First-principles data

Si2H6 on a tetragonal MoSi2(110) surface terminated by both Mo and Si atoms by optB88-vdW//rev-vdW-DF2 (remark: the same calculation in rev-vdW-DF2 missed its lab check; an adsorbate has partly split) → energy of adsorption (negative = exothermic) -1.92 eV, formation energy with SiH4(g) and H2(g) as reference states -1.79 eV
SiO2-covered Si(001) (model #2), O atom (bonded to 2 Si at 1.61 to 1.62 Å with an angle of 135°; 3.0 Å from the defect's centre; 3.1 Å into the amorphous SiO2 from the interface) at an O vacancy with added 2 F (charge 0; 0.4 Å into the amorphous SiO2 from the interface) in a stack by r2SCAN ΔSCF on HSE06 geometries (remark: atoms' shifts narrowly missed their lab check; one small model of the interface) → O 1s core-level shift relative to the same atom in the defect-free structure 0.27 eV
gas-phase reaction As(NiPr2)3 → AsH(NiPr2)2 + iPrN=CMe2 by ωB97M-V//PBE0-D3(BJ) (remark: not checked against measurements) → Δ‡H at 298 K (one step) 273.2 kJ mol⁻¹, GTS − G_reactants at 298 K and 1 bar, single step 270 kJ mol⁻¹, GTS − G_reactants at 500 K and 1 bar, single step 269 kJ mol⁻¹, GTS − G_reactants at 700 K and 1 bar, single step 268 kJ mol⁻¹
ordered Sc0.125Al0.875N [Cm, monoclinic], iron atom occupying an aluminum lattice site, ordered alloy, 2a site coordinated by 4 N at an average distance of 1.91 Å, under the growth conditions most favorable for this defect, Δμ_Fe = 0 eV and Δμ_Al = -2.23 eV relative to the elemental phases by r2SCAN with HSE06 band edges (remark: the host itself is unstable; the chemical potentials are unsure; an unsure finite-size correction; not checked against measurements) → energy of formation for net charge +3 with the electron chemical potential at the VBM -0.59 eV, energy of formation for net charge -3 with the electron chemical potential at the VBM 15.57 eV
3C-silicon carbide [F-43m, cubic], chromium atom occupying a carbon lattice site, +1 charge state with 3 unpaired electrons, Cr displaced to an interstitial-like position next to a vacancy by PBEsol → Cr–C distance for the 3 nearest C atoms among the neighbors of Cr and of its initial site 2.07 Å, Cr–C bond-stretching force constant k (3 closest C among the neighbours of Cr and of its original site) 7.2 eV/Å², Cr–Si distance for the 3 nearest Si atoms among the neighbors of Cr and of its initial site 2.21 Å, Cr–Si bond-stretching force constant k (3 closest Si among the neighbours of Cr and of its original site) 12.1 eV/Å², chromium–silicon separation for the 4th to 6th nearest Si atoms in the combined coordination environment of Cr and its original site 2.49 Å, Cr–Si bond-stretching force constant (4th to 6th closest Si atoms among the neighbours of Cr and of its original site) 4.1 eV/Å²
metal-ferroelectric-metal stack of (001)-oriented P4mm PbTiO3 and Pt(001) electrodes at zero bias, 13 cation planes thick, ending in PbO, fcc Pt strained to fit the film, abrupt single-domain model, planes counted from the interface that the polarization points away from by r2SCAN+rVV10 (remark: not checked against measurements) → DOS at the Fermi level in cation layer 7 1e-05 per eV per cation, DOS at the Fermi level in cation layer 8 2.6e-05 per eV per cation, DOS at the Fermi level in cation layer 9 4.4e-05 per eV per cation, DOS at the Fermi level in cation layer 10 0.00052 per eV per cation, DOS at the Fermi level in cation layer 11 0.0015 per eV per cation, DOS at the Fermi level in cation layer 12 0.010 per eV per cation
cubic Y2O3 [Ia-3], vacancy of O, charge +1, spin 1/2, about C1 symmetry, nucleus: Y with 5 O at 2.18 to 2.30 Å, 4.25 Å from the atom with the most spin by r2SCAN on HSE06 geometries (remark: hardly checked against measurements for such a metal; the orbital term is left out, and may be large; the isotropic part lacks core polarization) → A_iso(⁸⁹Y) -59.9 MHz, A_dip(⁸⁹Y) (A∥ = A_iso + 2A_dip) -4.87 MHz
CF2 adsorbed on amorphous SiO2 with 2.1 OSiMe3 and 2.1 OH per nm², molecularly adsorbed at 0.69 per nm² by HSE06-D3//r2SCAN+rVV10 (remark: not checked against measurements; one small patch, and a learned potential made the glass; the surface is metastable, as it has a lower form; at best metastable, as a reacted form is lower in r2SCAN+rVV10) → adsorption energy, defined as E(adsorbate/surface) − E(surface) − E(free adsorbate) -0.25 eV